With DFT-PBEsol, we obtain for a (010)-oriented monoclinic RbBr2Cl surface [Cm, no. 8] (slab thickness = 5.1 Å) (remark: doubtful) a slab thickness d between the centres of the outermost atoms of 3.554 Å. Calculations on HfTi5N5 [C2/m] with r2SCAN+SOC yield a near-Fermi-level density of states (DOS, window half-width ≈ 0.4 eV) of 0.458 states/eV per atom. With DFT-PBEsol, we obtain for a Si atom occupying a Ge lattice site (site 1 of 2) in orthorhombic Co2UGe2 [Cmmm, no. 65] (1 out of 12) a ΔE_sub of -0.68 eV. Calculations on an Ag atom occupying a Cu lattice site (6-fold site) in hexagonal Cu5Sc [P6/mmm, no. 191] (1 out of 30) with DFT-PBEsol yield a ΔE_sub of 0.44 eV.